r2SCAN meta-GGA predicts that a (0 1 0) slab of YScTe₃ [P2₁/m, monoclinic] (4.2 Å film) has an ionisation energy of 5.8 eV.
r2SCAN+D4 gives a (1 1 0) slab of beta-SrHN (10.4 Å film) an ionisation energy of 3.0 eV.
HSE06 hybrid DFT predicts that the (100) surface of CaTiN2 [Pmmn] (3.6 Å film) has an ionisation energy of 3.9 eV.
HSE06 hybrid DFT predicts that a (1 0 0) slab of Ba₂CdP₂ [Cmc2₁, orthorhombic] (8.9 Å film) has an ionisation energy of 3.5 eV.
TM predicts that a two-dimensional crystal of SiTe₂ has an ionisation energy of 5.3 eV.
vdW-DF3-opt2 predicts that a (10-10) slab of rhombohedral BaBiO₃ (7.1 Å film) has an ionisation energy of 5.3 eV.
HSEsol predicts that a Se dopant on a S site in a sheet of YSI (1 in 12) has an ionisation energy of 7.3 eV.
DFT (PBEsol) gives a (1 0 0) slab of RbBaBr₃ [Pmmn, orthorhombic] (7.3 Å film) an ionisation energy of 5.4 eV.
DFT (PBEsol) gives a (11-20) slab of Ca₂SF₂ [P-3m1, trigonal] (9.7 Å film) an ionisation energy of 4.6 eV.
HSE06 hybrid DFT gives the (001) surface of ThCrS3 [Pnma] (11.7 Å film) (remark: not the ground state; doubtful) an ionisation energy of 4.0 eV.
r2SCAN meta-GGA predicts that a (1 0 0) slab of CaCu₂GeS₄ [I-42m, tetragonal] (8.7 Å film) has an ionisation energy of 5.1 eV.
r2SCAN meta-GGA predicts that the (010) surface of Pb2SnS3 [Pmmn] (12.4 Å film) has an ionisation energy of 4.3 eV.
WC predicts that a (0 0 1) slab of ScIrO₄ [P2₁/c, monoclinic] (7.0 Å film) has an ionisation energy of 5.8 eV.
DFT-LDA predicts that a two-dimensional crystal of W₂SeTe₃ [P2₁/m, monoclinic] (1 layer) (remark: doubtful) has an ionisation energy of 5.2 eV.
SOGGA gives the (001) surface of BiAlO3 [Pcca] (4.9 Å film) an ionisation energy of 4.8 eV.
optB88-vdW gives a (0 1 0) slab of HgZn₂O₃ [Fdd2, orthorhombic] (10.2 Å film) an ionisation energy of 5.3 eV.
r2SCAN meta-GGA gives the (0001) surface of BeO [P63/m] (6.9 Å film) an ionisation energy of 7.7 eV.
DFT (PBEsol) predicts that a (0001) slab of Ti₃AsSe₃ [P6₃/m, hexagonal] (3.5 Å film) has an ionisation energy of 5.1 eV.
DFT (PBEsol) predicts that a (0 0 1) slab of LiTiSi₂O₆ [C2/c, monoclinic] (5.0 Å film) has an ionisation energy of 5.5 eV.
DFT (PBEsol) predicts that a (1 0 0) slab of SrCaMgAsSb [Cmc2₁, orthorhombic] (6.7 Å film) has an ionisation energy of 3.7 eV.
r2SCAN+D3(BJ)-ATM+SOC predicts that a two-dimensional crystal of SnTeS₄ [C2/m, monoclinic] (2 layers) has an ionisation energy of 6.0 eV.
DFT (PBEsol) predicts that a (0 1 0) slab of InGaPSb [Cm, monoclinic] (4.2 Å film) has an ionisation energy of 5.1 eV.
r2SCAN meta-GGA predicts that the (100) surface of Cs2NiBr5 [I4mm] (11.3 Å film) has an ionisation energy of 6.2 eV.
DFT (PBEsol) gives the (11-20) surface of MgCd3STe3 [P3m1] (8.9 Å film) an ionisation energy of 5.5 eV.